DFT results

| compound | symmetry | system | method | result |
|---|---|---|---|---|
| MnAg2BaS4 | I222, No. 23 | +2.25% shear strain between [001] and [100] | r²SCAN | electronic density of states near the Fermi level (within about 0.2 eV) 0.352 states/eV per atom; spin polarisation near the Fermi level 77.90 %; highest spin moment of any atom 3.268 μ_B |
| Y4Ni3Pt | P4/mmm | - | r²SCAN | electronic density of states near the Fermi level (within about 0.2 eV) 0.619 states/eV per atom |